| Formula | System | Method | Remark | Absolute difference in E_vac between the top and bottom surfaces [eV] |
|---|---|---|---|---|
| free-standing (001) slab of monoclinic (P21/c) HfO2 with 6 cation layers | NH-for-O exchange at a coverage of 1 per 26 Å² on each surface | r²SCAN on r²SCAN+rVV10 geometries | not checked against measurements; sensitive to the arrangement of H | 0.00 |